Calculated properties

## diamond cubic silicon (space group Fd-3m, No. 227), substitutional Al impurity complexed with a substitutional N impurity, charge -1, spin 1/2, about Cs symmetry, nucleus: Si with 4 Si at 2.33 to 2.35 Å, 2.33 Å from the atom with the most spin
DFT-HSE06 results
spin-up minus spin-down electron count in the atom's Voronoi cell: 0.025 electrons
site-projected net spin of s character (PAW sphere): -0.001 electrons
p-orbital spin population in the atom's PAW sphere: -0.002 electrons
d-projected spin magnetization within the atom's PAW sphere: 0.005 electrons